According to harmonic transition-state theory on rev-vdW-DF2, the reaction ScCp2Cl* → Sc(cyclo[CCHCHCHCH])CpCl* + H* on Al/Sc-terminated Al3Sc(111) precovered with 15.3 Al per nm² (2.03 nm² cell) (remark: this method missed its lab check on clean surfaces' barriers; the surface itself rearranges; may be too fast, as any rise to the separated fragments isn't counted) has a log10 of the fraction of gas-phase collisions with the surface that lead to reaction at 300 °C of -1.7. According to transition-state theory on HSE06-D3(BJ)//r2SCAN+rVV10, the reaction Si-H* + AlMeCl2 → Si-AlCl2* + CH4 (ligand exchange on a hydrogen-ended surface) on Si(100)-(2×1), with one H on each dimer atom (1.18 nm² cell) (remark: not checked against measurements) has a log10(k_f/s⁻¹) at 300 °C starting from the adsorbed pre-reaction complex of 0.8 and a log10(k_f/s⁻¹) at 400 °C starting from the adsorbed pre-reaction complex of 2.6. According to HSE06 on r2SCAN geometries, a Zn atom (bonded to 4 O; 3.78 Å from the defect) at interstitial H (charge +1; as a hydroxyl; nearest metals Zn at 2.2 Å, Zn at 2.3 Å, Zn at 2.5 Å, Zn at 2.8 Å and Zn at 2.9 Å) in a-In-Zn-O (cation ratio In:Zn = 1:5) (remark: such values missed their lab check; a learned potential made the glass) has a QCC C_Q for Zn-67 of 18.6 MHz. According to ωB97M-V//r2SCAN+rVV10 with a CCSD(T) cluster correction, the reaction O-H* + ZnEt2 → O-ZnEt* + C2H6 (first ligand exchange) on Si₀.₅Ge₀.₅(100) with OH on the Si end and H on the Ge end of every dimer, alternating sides along the dimer row (1.22 nm² cell) (remark: r2SCAN+rVV10 missed its lab check on barriers; one random arrangement of the alloy) has an activation energy from the adsorbed state of 0.94 eV, an apparent barrier referenced to separated reactants of 0.11 eV, a reverse barrier from the adsorbed products of 1.82 eV and an overall kinetic barrier for reaction and desorption (largest cumulative climb between any state and a later one) of 0.94 eV.